DFT results

DFT (r2SCAN) gives an O atom (bonded to 3 In and 1 Zn at 2.10 to 2.28 Å) in amorphous 2:1:2 indium-gallium-zinc oxide (defect-free, quenched sample 4) (remark: such values missed their lab check; a learned potential made the glass) a ¹⁷O QCC (C_Q) of 3.75 MHz and an electric field gradient asymmetry parameter of 0.60.
rev-vdW-DF2 predicts that the reaction Mo(C6H6)2* + O* → Mo(cyclo[CCHCHCHCHCH])(C6H6)* + OH* on Mo(321) has a carbon-hydrogen distance in the activated complex (bond being broken) of 1.49 Å, a H–O distance in the transition state, forming bond of 1.26 Å, a magnitude of the TS imaginary frequency with the slab atoms held fixed of 1549 cm⁻¹, a net adsorbate charge at the transition state from Bader analysis of -2.79 e and an E_ZPE(TS) − E_ZPE(IS) of -0.23 eV.